Task: estimate the r2SCAN+rVV10 result for the reaction O-Ti(NMe2)3* + H2O → O-Ti(NMe2)2(OH)* + HNMe2 (co-reactant's ligand exchange; following O-H* + Ti(NMe2)4 → O-Ti(NMe2)3* + HNMe2; the grafted Ti is bonded to two O and one OH of the surface) on amorphous Ta2O5 with 4.7 OH per nm² (1.27 nm² cell) (remark: one patch of a glass that a learned potential made; other bonds change too).
Answer: zero-point correction to the activation barrier (from the adsorbed state) -0.11 eV, zero-point correction to the transition-state energy (relative to the separated reactants) 0.00 eV and zero-point correction to the reaction energy (from the separated reactants to the separated products) 0.09 eV

Q: What does HISS give for a threefold-coordinated Si atom with one dangling bond and three N neighbours, near the interface between Si3N4 and GaN(1-100) (5.0 Å into the amorphous Si3N4 from interface 2) (remark: one site in one model; the same calculation in HSE06 missed its lab check)?
A: The effective correlation energy U (charge 0) is -0.05 eV.

Task: estimate the one-shot HSE06 on r2SCAN+rVV10 orbitals and geometries result for an unsupported 10-cation-layer slab model of the rutile (P42/mnm) GeO2 (001) surface (2×2 cell, with 8 H2O taken up on each face per 78 Å² cell) (remark: not checked against measurements; sensitive to the arrangement of H; the k-mesh can miss a band edge).
Answer: electron affinity (from the bulk band edge, mean of both faces) 3.50 eV

Q: What does r2SCAN meta-GGA give for Au diffusion via vacancies in iridium monosilicide (IrSi) (Pnma) (on Ir's site, paired with a vacancy of Ir, axes b < a < c)?
A: The Bader charge of Au (at the transition state) is -0.75 e, the magnetic moment of Au (at the transition state) is 0 μB, the relaxation volume (at the transition state) is 1.5 Å³, the shortest Au-Si distance (at the transition state) is 2.52 Å and the shortest Au-Ir distance (at the transition state) is 2.76 Å.

Task: estimate the optB88-vdW//rev-vdW-DF2 result for the fragmentation of surface-bound SiCl3N(CH3)2 into N(CH3)2 and SiCl3 adsorbates on NiSi(010) (Ni and Si in the terminating layer, unit cell edges b < a < c) (remark: not checked against measurements).
Answer: reaction energy (each species adsorbed separately) -0.93 eV

Q: What does HSE06 on r2SCAN geometries give for an O atom (bonded to 2 In, 1 Ga and 2 Zn; 3.07 Å from the defect) at an O vacancy (charge +2; the missing O was bonded to 2 In and 1 Zn; nearest metals In at 2.3 Å, In at 2.5 Å, Zn at 2.8 Å, Ga at 2.9 Å and Ga at 3.0 Å) in amorphous In-Ga-Zn-O (In:Ga:Zn = 2:1:3) (remark: such values missed their lab check; a learned potential made the glass; the sign means little, as η is near 1)?
A: The quadrupole coupling C_Q of ¹⁷O is 3.41 MHz.

Q: What does RPBE ΔSCF on r2SCAN+rVV10 geometries give for a surface Ta atom (bonded to H and 10 Ta; level with the adsorbate-free surface's top heavy atom; one of 4 alike) beside reacted B2H6 (split into 2 × BH2 (on Ta) and 2 × H (on Ta)) on bare Ta(110) surface (coverage 0.81 per nm²) (remark: its lab check passed, but had no case like this; other products may be lower)?
A: The core-level Ta 4f7/2 binding energy (from the Fermi level, calibrated to one measured line) is 21.99 eV and the core-level Ta 4f7/2 binding-energy shift (relative to the substrate's own line) is 0.42 eV.

Task: estimate the RPBE result for oxygen interfacial diffusion at the coincidence-lattice interface of Rh(111) against N-terminated WC-type TaN(0001) (matched at 16:13 surface cells, rotated by 13.9°, TaN strained by 1.5% and 1.5%) (remark: the same calculation in r2SCAN missed its lab check; an idealized interface).
Answer: migration barrier of the interstitial O (along [-101]) 1.23 eV and migration barrier of the interstitial O (along [1-21]) 1.23 eV

Q: What does r2SCAN molecular dynamics give for the recoil ejection of F from the surface of initially bare Al(111), then modified (added F: 4.8 per nm²) (kick along the outward normal to the F atom, which has 1 F-Al bond to the surface and is outermost, 0.83 nm² cell at 0 K, one trajectory after a recoil of 8.143 eV)?
A: The magnetic moment within the F's atomic spheres (at 6.19 fs) is 0.00 μB, the magnetic moment within the F's atomic spheres (at 13.65 fs) is 0.00 μB, the magnetic moment within the F's atomic spheres (at 21.34 fs) is 0.00 μB, the magnetic moment within the F's atomic spheres (at 32.72 fs) is 0.38 μB, the magnetic moment within the F's atomic spheres (at 46.11 fs) is 0.46 μB and the magnetic moment within the F's atomic spheres (at 58.33 fs) is 0.49 μB.

Task: estimate the HSE06 hybrid DFT result for a W atom occupying a Hf lattice site (W_Hf) in hafnon (hafnium(IV) silicate).
Answer: zero phonon line (hole capture at charge 0) 4.03 eV, relaxation energy (hole capture at charge 0) 1.49 eV, mean phonon energy (hole capture at charge 0) 66 meV, lower bound on the Huang Rhys factor (hole capture at charge 0) 22.6, classical barrier to nonradiative capture (hole capture at charge 0) 1.07 eV and emission peak if radiative (hole capture at charge 0) 2.53 eV

Task: estimate the DD-r2SCAN result for the S–Be complex (S_As–Be_Ga) in gallium monoarsenide (GaAs) (in its lowest form at each charge).
Answer: relaxation volume (charge 0) -15.9 Å³, slope of the formation energy with tensile biaxial strain in the (001) plane (charge 0) 85 meV/% and slope of the formation energy with tensile strain under uniaxial stress along [110] (charge 0) 42 meV/%

Task: estimate the LAK on r2SCAN geometries result for GaSb (F-43m) with Ge replacing 3.12% of the Ga atoms (5.5×10²⁰ cm⁻³) (periodic array of neutral dopants, at the undoped r2SCAN+rVV10 lattice, no spin-orbit coupling) (remark: not checked against measurements).
Answer: number of free electrons per dopant 1

Q: What does ωB97X-D3(BJ) give for the gas-phase abstraction reaction of Br atoms with AlH(CH3)2 to give Al(CH3)2 and HBr?
A: The reaction entropy at 298 K and 1 bar is 17.5 J/(mol K) and the zero-point contribution to the reaction enthalpy is -3.0 kJ/mol.

Q: What does LAK on r2SCAN geometries give for an In atom (with a share of the trapped electrons; neighbours O at 2.21, 2.26, 2.27 and 2.44 Å; nearest metal Zn at 2.73 Å; 2.05 Å from the defect) at an O vacancy (charge 0; the missing O was bonded to 2 In and 1 Zn; nearest metals Zn at 1.7 Å, In at 2.1 Å, In at 2.5 Å, Zn at 2.7 Å and In at 3.0 Å) in indium zinc oxide (amorphous, 5 In per 1 Zn) (remark: such values missed their lab check, which had only other elements; a learned potential made the glass; it may ionize in a larger cell)?
A: The quadrupole coupling C_Q of ¹¹⁵In is 232 MHz and the field-gradient asymmetry η is 0.81.

Q: What does LAK with a full core hole on r2SCAN geometries give for an O atom (neighbours Ga at 1.79 Å (which has 4 O), Ga at 1.97 Å (5 O), In at 2.11 Å (6 O)) in indium gallium oxide (amorphous, 1 In per 2 Ga) (defect-free, quenched sample 7, 1 eV broadening, energy scale calibrated to ZnO's measured peak) (remark: such values missed their lab check; a learned potential made the glass)?
A: The onset of the O K-edge absorption (where the cross-section reaches 0.25 Mb) is 532.29 eV, the centroid of the O K-edge absorption (over 528 to 548 eV) is 538.74 eV, the peak energy of the O K-edge absorption (1st of 4 peaks) is 534.0 eV, the peak energy of the O K-edge absorption (2nd of 4 peaks) is 535.8 eV, the peak energy of the O K-edge absorption (3rd of 4 peaks) is 540.4 eV and the peak energy of the O K-edge absorption (4th of 4 peaks) is 544.7 eV.

Task: estimate the HSE06 on r2SCAN geometries result for an O atom (bonded to 3 In and 1 Zn; 2.69 Å from the defect) at interstitial H (charge -1; as H on metal; nearest metals Zn at 1.7 Å, Zn at 1.9 Å, In at 2.3 Å, Zn at 2.5 Å and Zn at 3.1 Å) in amorphous In-Ga-Zn-O (In:Ga:Zn = 5:1:6) (remark: such values missed their lab check; a learned potential made the glass; usually not the lowest form at this charge; includes a lasting rearrangement of the glass; the sign means little, as η is near 1).
Answer: quadrupole coupling C_Q of ¹⁷O 2.84 MHz

Q: What does r2SCAN+rVV10 give for a slab of hexagonal wurtzite Al0.86Sc0.14N(0001) in contact on both sides with the (0001) surface of short-circuited titanium electrodes (8 cation planes thick, ordered alloy with zigzag chains of the rarer cation, hcp Ti strained to fit the film, single domain) (remark: not checked against measurements; an interface reacted)?
A: The out-of-plane polarization in the film's middle as a share of the bulk's is 103 %.

Q: What does r2SCAN ΔSCF on r2SCAN+rVV10 geometries give for a Hf atom (bonded to 4 N, and to N of the surface) of intact adsorbed Hf(NMe2)4 on bare β-Si3N4(10-10) (coverage 0.76 per nm²) (remark: its lab check passed, but had no case like this; its calibration, in a metal, may not carry over; at best metastable, as a reacted form is lower; a bond of the surface opens; less sure, as electrons probably drifted into a level that the hole pulls down; less sure for a transition metal in a compound)?
A: The core-level Hf 4f7/2 binding energy (from the vacuum level of the adsorbate-free surface, calibrated to one measured line) is 22.68 eV.

Task: estimate the HSE06 on r2SCAN geometries result for an O atom (bonded to 3 In; 2.69 Å from the defect) at interstitial H (charge -1; as H on metal; nearest metals Zn at 1.9 Å, In at 1.9 Å, In at 2.1 Å, In at 3.1 Å and In at 3.2 Å) in amorphous In-Ga-Zn-O (In:Ga:Zn = 3:1:1) (remark: such values missed their lab check; a learned potential made the glass; usually not the lowest form at this charge; includes a lasting rearrangement of the glass).
Answer: quadrupole coupling C_Q of ¹⁷O 4.09 MHz

Q: What does HSE06 on r2SCAN geometries give for an O atom (bonded to 1 In and 2 Ga at 1.98 to 2.08 Å) in indium gallium oxide (amorphous, 1 In per 5 Ga) (defect-free, quenched sample 7) (remark: such values missed their lab check; a learned potential made the glass)?
A: The quadrupole coupling C_Q of ¹⁷O is -4.31 MHz.

Task: estimate the r2SCAN on r2SCAN+rVV10 geometries result for the reaction Si-H + HCl → Si-Cl + H2 of one molecule with one Si-H bond in hydrogenated a-Si containing 10 atomic percent hydrogen (represented by H12Si108) (at one 1.49 Å bond picked as typical, with the attacked Si bonded to 2 H and 2 Si, and the leaving H to 1 Si) (remark: barely checked against measurements; a learned potential made the glass; probably about 0.2 eV too low, to judge by coupled cluster on molecules).
Answer: activation barrier (from the molecule's lowest state beside the bond) 0.08 eV

Q: What does LAK on r2SCAN geometries give for a Ga atom (bonded to 5 O; 2.96 Å from the defect) at interstitial H (charge -1; as a hydroxyl; nearest metals In at 2.5 Å, In at 2.5 Å, In at 2.6 Å, In at 2.8 Å and Ga at 3.0 Å) in indium gallium oxide (amorphous, 1 In per 1 Ga) (remark: such values missed their lab check; a learned potential made the glass; metals trap two of the electrons, and in HSE06 such forms are almost never as stable as charge +1; includes a lasting rearrangement of the glass)?
A: The quadrupole coupling C_Q of ⁷¹Ga is -15.7 MHz.

Task: estimate the CCSD(T)//ωB97X-D3(BJ) result for gas-phase Pt(CO)3(PH3) fragmentation yielding Pt(CO)3 and PH3 (remark: not checked against measurements).
Answer: bond dissociation energy at 0 K 0.67 eV

Q: What does HISS + transition-state theory with a kT/h prefactor give for a Si dangling bond (backed by three Si, a centre of the Pb family) near the interface of SiO2 on Si0.75Ge0.25(110) coherently strained to Si (0.7 Å into the Si0.75Ge0.25 from interface 2, total charge 0, reaction: Si-H + HF → Si-F + H2) (remark: one path at one site in one model; an end point may not be fully relaxed; the path dips below its start; not checked against measurements)?
A: The log10 of the zero-point-corrected forward rate per second (at 125 °C) is -5.2 and the log10 of the zero-point-corrected forward rate per second (at 400 °C) is 2.4.